First-principles data

ordered ZrSe0.5S1.5 [Pmn21]; r2SCAN+rVV10; max. phonon frequency: 339 cm-1; average phonon wavenumber: 201 cm-1; first-moment Debye temperature: 385 K; largest phonon band gap: 0 cm-1; zero-point vibrational energy (ZPVE): 37.3 meV atom⁻¹; mass-specific isochoric heat capacity at 298 K: 0.383 J g⁻¹ K⁻¹
In2TeSe2 [I41md]; r2SCAN+rVV10 (remark: without LO-TO splitting); highest Γ-point phonon frequency: 232 cm-1
GeVO4 [I41md], at T = 300 K; r2SCAN+U; κL ∥ a (within one 100 nm grain): 9.9 W/(m·K); lattice thermal conductivity along the b axis within a single 100 nm grain: 9.9 W/(m·K); intragranular κ_lat along the c axis (grain size 100 nm): 14 W/(m·K)
DyCuSn [P63mc], mobile holes (h⁺); DFT-HSE06; S at carrier concentration 1e+18 cm⁻³ and T = 900 K: -25 μV K⁻¹; S at carrier concentration 1e+19 cm⁻³ and T = 900 K: -25 μV K⁻¹; S at carrier concentration 1e+20 cm⁻³ and T = 900 K: -24 μV K⁻¹; S at carrier concentration 1e+21 cm⁻³ and T = 900 K: 7 μV K⁻¹